First-principles data

Within r²SCAN+rVV10, the rubidium niobium iodide RbNbI₆ in C2/c, monoclinic is found to have an energy above hull of 0.0 meV/atom, a cohesive energy of 2.87 eV/atom, a density of 4.97 g/cm³ and a formation energy with spin-orbit coupling of -0.818 eV/atom.
Within r²SCAN+rVV10, Cs₅Am₂S₄ICl₈ in Immm, orthorhombic is found to have a sizes of spin moments (with spin-orbit coupling, Am) of 5.31 μB and a sizes of spin moments (with spin-orbit coupling, S) of 0.15 μB.
BaPd3As2 in C2/m was studied in r²SCAN, where its mean Bader basin volume (Ba) equals 25.9 Å³, its mean Bader basin volume (Pd) equals 18.2 Å³ and its mean Bader basin volume (As) equals 20.6 Å³.
CsPO2S in P21/c was studied in HSE06, where its calculated band gap equals 5.58 eV.
Within r²SCAN, Pt₂AuIn intermetallic in P4/mmm, tetragonal is found to have an absorption of a small sphere in water (400 to 700 nm) of 15 μm²/μm³ and an absorption of a small sphere in water (700 to 1350 nm) of 2.7 μm²/μm³.
the rubidium tin bromide Rb₂SnBr₄ in Cmmm, orthorhombic was studied in r²SCAN+rVV10, where its mean Bader basin volume (Rb) equals 29.0 Å³, its mean Bader basin volume (Sn) equals 24.2 Å³ and its mean Bader basin volume (Br) equals 42.7 Å³.
Within r²SCAN, SrNiSn₃ intermetallic in I4mm, tetragonal is found to have an elastic constant (C11) of 98.9 GPa, an elastic constant (C12) of 49.9 GPa, an elastic constant (C13) of 46.0 GPa, an elastic constant (C33) of 104 GPa, an elastic constant (C44) of 28.6 GPa and an elastic constant (C66) of 34.7 GPa.
B2 cesium chloride was studied in HSE06, where its calculated least direct gap equals 6.66 eV and its calculated band gap with spin-orbit coupling equals 6.60 eV. When it is measured, the band gap is 8.3 eV (CsCl type, mostly low-temperature values) and the band gap is 8.1 eV.
Within r²SCAN, V₁₁Ru intermetallic in Immm, orthorhombic is found to have a shear modulus of 50.2 GPa, a Young's modulus of 139 GPa, a Poisson ratio of 0.39, a density of 6.93 g/cm³, a hydrostatic bulk modulus of 208 GPa and a universal anisotropy index of 1.0.
Within r²SCAN, CoMn5S8 in F-43m is found to have a field gradient Vzz (Co) of 0.00 ×10²¹ V/m².
Within r²SCAN, Y₃Pd₁₂Ag intermetallic in P4/mmm, tetragonal is found to have a states at the Fermi level per eV per atom of its element (Y 4d) of 0.36, a states at the Fermi level per eV per atom of its element (Pd 4d) of 0.61 and a states at the Fermi level per eV per atom of its element (Ag 4d) of 0.14.
the zirconium carbide Zr₆C₅ in C2/c, monoclinic was studied in r²SCAN, where its reflectance (450 nm) equals 44 %, its reflectance (550 nm) equals 44 %, its reflectance (633 nm) equals 42 % and its reflectance (650 nm) equals 42 %.